{"formula": "BaPb3S4", "sg": "#221", "xc": "r2SCAN+rVV10", "bulk modulus [GPa]": 56}
{"formula": "HgSbAs", "sg": "R3m", "xc": "r2SCAN+D4", "bulk modulus [GPa]": 17}
{"formula": "SrNb3Cl3F6", "sg": "#12", "xc": "r2SCAN", "bulk modulus [GPa]": 27}
{"formula": "ScHf4TaSi4", "sg": "#128", "xc": "r2SCAN", "bulk modulus [GPa]": 154}